Simulation summary

lithium disilicate [Ccc2, orthorhombic], temperature: 300, carriers: electrons, doping: 19 / r2SCAN meta-GGA / best-to-worst-axis S²σ ratio at 300 K from AMSET, at the electron concentration that maximizes the best-axis S²σ 1.1 / peak n-type ZT at 300 K with an assumed lattice thermal conductivity 0.09 / deformation potential constant E$_{1}$ for electrons 2.0 eV / ε$_{∞}$ (AMSET input) 2.4 / AMSET input static dielectric constant ε$_{0}$ 4.9 / effective polar-mode energy E$_{po}$ 85 meV
AuSrO$_{2}$ [C2/m, monoclinic], temperature: 300, carriers: electrons, doping: 19 / r2SCAN meta-GGA / best-to-worst-axis S²σ ratio at 300 K from AMSET, at the electron concentration that maximizes the best-axis S²σ 5.7 / peak n-type ZT at 300 K with an assumed lattice thermal conductivity 0.26 / deformation potential constant E$_{1}$ for electrons 1.1 eV / ε$_{∞}$ (AMSET input) 5.8 / AMSET input static dielectric constant ε$_{0}$ 13.9 / effective polar-mode energy E$_{po}$ 28 meV
barium zincate [P3$_{1}$21, trigonal], temperature: 300, carriers: electrons, doping: 19 / r2SCAN meta-GGA / best-to-worst-axis S²σ ratio at 300 K from AMSET, at the electron concentration that maximizes the best-axis S²σ 1.1 / peak n-type ZT at 300 K with an assumed lattice thermal conductivity 0.09 / deformation potential constant E$_{1}$ for electrons 3.1 eV / ε$_{∞}$ (AMSET input) 3.9